Within PBEsol, Fe₂BiTiO₆ in R3, rhombohedral ((0001) in-plane biaxial strain of +2%, no out-of-plane cell relaxation) is found to have a D(E) averaged from about 0.2 eV below to about 0.2 eV above EF of 0.788 states/eV per atom, a spin polarization near the Fermi level of 23.33 %, a highest spin moment of any atom of 3.593 μB and an average in-plane stress (tensile positive) of 7.376 GPa.

Within PBEsol, Bi₃Au in Fm-3m, cubic (remark: doubtful) is found to have a D(E) averaged from about 0.2 eV below to about 0.2 eV above EF of 0.666 states/eV per atom and an average vF of 7.391 10⁵ m/s.

ZrHfCN in P3m1, trigonal was studied in LDA, where its D(E) averaged from about 0.2 eV below to about 0.2 eV above EF equals 0.432 states/eV per atom and its average vF equals 4.051 10⁵ m/s.

CrPCl in P-6m2, hexagonal (at a pressure of 2 GPa) was studied in r2SCAN+rVV10, where its D(E) averaged from about 0.2 eV below to about 0.2 eV above EF equals 0.768 states/eV per atom, its spin polarization near the Fermi level equals 85.42 % and its highest spin moment of any atom equals 3.831 μB.

BiGaFe₃Cr₃ in Pm, monoclinic (uniaxial strain ∥ [100]: -3%) was studied in PBEsol (remark: doubtful), where its D(E) averaged from about 0.2 eV below to about 0.2 eV above EF equals 0.923 states/eV per atom, its spin polarization near the Fermi level equals -15.72 %, its highest spin moment of any atom equals 2.266 μB, its strain energy equals 1.948 meV per atom and its σ (uniaxial, tension positive) equals -1.055 GPa.

Within r2SCAN+rVV10, Ti₂SnCGe₂ in P3m1, trigonal is found to have a D(E) averaged from about 0.2 eV below to about 0.2 eV above EF of 0.516 states/eV per atom.

indium in Fm-3m, cubic was studied in PBEsol, where its D(E) averaged from about 0.2 eV below to about 0.2 eV above EF equals 0.453 states/eV per atom and its average vF equals 14.56 10⁵ m/s.

CaTiAsI in Pmm2 was studied in PBE, where its D(E) averaged from about 0.2 eV below to about 0.2 eV above EF equals 0.460 states/eV per atom, its average vF equals 1.621 10⁵ m/s, its spin polarization near the Fermi level equals 94.21 % and its highest spin moment of any atom equals 1.345 μB.